{"compound": "TiN(111) with a complete O monolayer at the would-be N positions and 1/3 ML of H bound to O", "system": "C atom (bonded to 3 C) of intact adsorbed benzaldehyde, adsorption density 1.08 nm⁻²", "method": "r²SCAN on r²SCAN+rVV10 geometries", "remark": "an idealized termination; a bond of the surface opens", "net Bader charge of the carbon atom in the ground state [e]": 0.02, "Bader charge on core-ionised C, counting the hole's positive charge [e]": -1.24, "number of electrons gained by the adsorbate on core-hole formation from Bader analysis, which overestimates the charge transfer": 0.66}
{"compound": "gas-phase dissociative ionization e⁻ + SiMe3(OAc) → SiMe2(OAc) + CH3⁺ + 2 e⁻", "method": "B2GP-PLYP-D3(BJ)//ωB97X-D3(BJ)", "remark": "not checked against measurements", "Eth (thermochemical, 0 K) [eV]": 13.67}
{"compound": "V_O+2H complex in a-GaZnO (Ga:Zn = 1:2)", "method": "r2SCAN", "remark": "a learned potential made the glass; not checked against measurements", "standard deviation over sites of the reaction energy per H for filling the vacancy from H2 gas, charge state 0 empty and 0 filled, Fermi level at the CBM [eV]": 0.26, "standard deviation over sites of the reaction energy per H for filling the vacancy from H2 gas, charge state +2 empty and 0 filled, Fermi level at the CBM [eV]": 0.30}
{"compound": "the gas-phase abstraction Mo(PhEt)2 + H → Mo(cyclo[C(CH2CH2)CHCHCHCHCH])(PhEt) + H2", "system": "PhEt: ethylbenzene", "method": "transition-state theory with Eckart tunneling on ωB97M-V//ωB97X-D3(BJ)", "remark": "not checked against measurements", "log₁₀ of the rate coefficient in cm³ molecule⁻¹ s⁻¹ at 100 °C in the high-pressure limit": -16.6, "log₁₀ of the rate coefficient in cm³ molecule⁻¹ s⁻¹ at 200 °C in the high-pressure limit": -15.4, "log₁₀ of the rate coefficient in cm³ molecule⁻¹ s⁻¹ at 300 °C in the high-pressure limit": -14.5, "log₁₀ of the rate coefficient in cm³ molecule⁻¹ s⁻¹ at 400 °C in the high-pressure limit": -13.8}
{"compound": "Ti→Rh substitution (Ti in place of Rh) at the Σ3 (111)[1-10] symmetric tilt GB in CsCl-structure RhAl", "system": "lowest-energy site, one solute atom per 0.61 nm²", "method": "r2SCAN", "nearest Al neighbor distance of the Ti solute [Å]": 2.79, "nearest Rh neighbor distance of the Ti solute [Å]": 3.10, "magnetic moment of the Ti solute (Hirshfeld) [Bohr magnetons]": 1.24, "Voronoi volume VV of solute Ti [Å3]": 17.1}
{"compound": "V_O in a-In-Ga-Zn-O (In:Ga:Zn = 5:1:6)", "system": "162-atom supercell, sample 2, EF at the CBM, referenced to ½O2", "method": "HSE06", "remark": "a learned potential made the glass; not checked against measurements; corrected for the glass's own relaxation", "ΔEf(min) + ΔEm(long-range) for charge state +2 [eV]": 3.04}
{"compound": "isolated titanium adatom on an unsupported 2H-WS2 monolayer", "method": "dielectric-dependent range-separated hybrid r²SCAN", "remark": "a charge is only barely stable", "thermodynamically stable charge state with the Fermi level at mid-gap [e]": 1, "highest stable charge state [e]": 2, "lowest thermodynamically stable charge state [e]": -1}
{"compound": "In2O3 in the amorphous phase", "system": "O atom (neighbours In at 2.07 Å (which has 6 O), In at 2.10 Å (6 O), In at 2.17 Å (6 O)), quenched sample no. 4, free of defects, convolved with a 1 eV broadening function, energies calibrated on the observed peak of ZnO", "method": "r²SCAN with a full core hole", "remark": "not checked against measurements; a learned potential made the glass", "maximum cross-section σ_max of the 1st of 3 O K-edge absorption peaks [Mb]": 0.86, "O K-edge XAS peak cross-section (peak 2 of 3) [Mb]": 0.93, "O K-edge NEXAFS cross section at the 3rd of 3 maxima [Mb]": 0.30}